At the PBEsol level, the V_Si defect in iridium monosilicide (IrSi) in Pnma, orthorhombic (remark: the same calculation in r2SCAN missed its lab check on diffusion in compounds; the perfect crystal would probably distort at 0 K; the crystal distorts easily, so it may depend on the cell; may not be converged with the cell's size) shows a total diffusion barrier along the b axis including defect formation, at stoichiometry and 300 °C of 3.27 eV.